Computed values

compound; symmetry; case; theory; remark; result
PdSeS; Pca21; -; PET-MAD-S 1.6 (machine-learned potential); doubtful: it relaxed to a cell whose proportions differ from the given one's by over 8%; bulk modulus 31 GPa
SnPtS4; -; ultrathin sheet; WC; doubtful: it includes the strain energy of another functional's geometry; formation energy -0.48 eV per atom
AlIn2GaAs4; P-42m; -; B3LYP; -; computed band gap 1.47 eV
HfTa2Mo2C5(110) surface; C2/m; film thickness 5.9 Å; MACE-MPA-0 (machine-learned potential); -; surface energy 2.71 J/m²